DFT results

Within HISS, Ca2Pd3Si (R-3m, No. 166) is found to have a mean atomic volume of 18 A^3/atom.

Within PBEsol, Te2SeSO8 (Cm) is found to have a highest Γ-point phonon frequency of the simulation cell of 943.9 cm⁻¹.

Within PBEsol, Sc3AlN4 (Cmmm) is found to have a mean atomic volume of 10 A^3/atom.

NaGdSe2 (R-3m, No. 166) (-2.4% biaxial strain in the (0001) plane) was studied in mTASK, where its largest local magnetic moment (spin contribution) equals 6.803 Bohr magnetons.

Within PBEsol, LaCuAl6 (P4/mmm, No. 123) is found to have a resistivity ρ at 300 K of 23 μΩ cm.

K4Cu4SeS3 (Imm2, No. 44) (+1.2% biaxial strain in the (010) plane) was studied in LDA, where its computed lowest direct bandgap equals 0.228 eV.

Within PBEsol, Hg3S2Se (R3m) is found to have a Voigt–Reuss–Hill shear modulus of 14.97 GPa, a Hill Young's modulus EH of 41.27 GPa, an elastic constant C11 of 77.99 GPa, an elastic constant C12 of 49.54 GPa, an elastic constant C13 of 41.08 GPa and an elastic constant C33 of 89.40 GPa.

BeAuVO4 (I-4, No. 82) was studied in PBEsol (remark: doubtful), where its mean clamped-ion dielectric constant equals 6.297 and its n_avg (long-wavelength limit, mean over directions) equals 2.509.

Within HSE06+D3(BJ), Nb2CSTe (Cm, No. 8) is found to have a mean atomic volume of 16 A^3/atom.

Within PBEsol, Sc2Au2C (R-3m, No. 166) is found to have an in-plane ρλ product of 24.00 10⁻¹⁶ Ω m², a ρλ along the c-axis of 29.98 10⁻¹⁶ Ω m², a νH of 0.343, a polycrystalline P-wave velocity of 4.207 km s⁻¹, a S-wave velocity of the polycrystalline material of 2.057 km s⁻¹ and a θD from the mean sound velocity of 269.8 K.

Within SevenNet-0 (machine-learned potential), RbCoSe2 (I-4m2, No. 119) (remark: without LO-TO splitting) is found to have a highest Γ-point phonon frequency of 187 cm⁻¹.

Within PET-OMat-S (machine-learned potential), NbV2 (Fd-3m, No. 227) is found to have a polycrystalline P-wave velocity of 5.589 km s⁻¹, a S-wave velocity of the polycrystalline material of 2.358 km s⁻¹ and a θD from the mean sound velocity of 319.8 K.

Within HSE06, MgS2 (Pa-3, No. 205) (+2% biaxial strain in the (001) plane, other dimensions held) is found to have a computed lowest direct bandgap of 3.794 eV.

AlWN3 (Ama2, No. 40) was studied in PBEsol, where its static dielectric constant κ equals 11.

Within PBEsol, YHfNi4Ga2 (P-6m2) (remark: without LO-TO splitting) is found to have a highest Γ-point phonon frequency of 254 cm⁻¹.

Y4Ti4SiGe3 (I4mm, No. 107) was studied in r2SCAN, where its density of electronic states g(E) within roughly 0.4 eV on either side of the Fermi level equals 0.930 states/eV per atom, its highest Γ-point phonon frequency of the simulation cell equals 294.4 cm⁻¹ and its mixing enthalpy with respect to P4/nmm YTiGe and P4/nmm YTiSi equals -0.217 meV per atom.

Na2Mg2AsSb (P4mm) was studied in PBEsol, where its average electron effective mass equals 0.14 m_e.

Within LDA+U, ErInCu4 (F-43m) (on the lattice of ErAuCu4) is found to have a density of electronic states g(E) within roughly 0.2 eV on either side of the Fermi level of 0.096 states/eV per atom, a near-EF spin polarization of -2.54 % and a largest local magnetic moment (spin contribution) of 2.944 Bohr magnetons.

Within PET-OMat-S (machine-learned potential), Sc4Ta4Sn3Ge (I4mm, No. 107) is found to have a formation energy from the elements of -0.4 eV atom⁻¹.

Sn2P2Te5 (P-3m1, No. 164) was studied in LDA, where its lowest Γ-point phonon frequency excluding acoustic modes (imaginary reported as negative) equals -45.18 cm⁻¹.

ScRhPt2 (P4/mmm, No. 123) was studied in PBEsol+SOC, where its computed band gap Eg equals 0.0 eV.

Within PBEsol, MgCaScIn (F-43m, No. 216) is found to have a density of electronic states g(E) within roughly 0.2 eV on either side of the Fermi level of 0.666 states/eV per atom, a mean Fermi velocity ⟨vF⟩ of 2.890 10⁵ m/s, a Voigt–Reuss–Hill shear modulus of 30.68 GPa, a Hill Young's modulus EH of 75.76 GPa, an elastic constant C11 of 67.50 GPa and an elastic constant C12 of 37.57 GPa.

Nb3Ta4Mo (P4/mmm, No. 123) was studied in PBEsol, where its density of electronic states g(E) within roughly 0.2 eV on either side of the Fermi level equals 1.219 states/eV per atom, its Voigt–Reuss–Hill shear modulus equals 53.53 GPa, its Hill Young's modulus EH equals 147.8 GPa, its elastic constant C11 equals 301.0 GPa, its elastic constant C12 equals 157.6 GPa and its elastic constant C13 equals 159.8 GPa.

Within PBEsol+SOC, KAg3TiSe4 (P-43m, No. 215) is found to have an elastic constant C44 of 0.35 GPa and a νH of 0.461.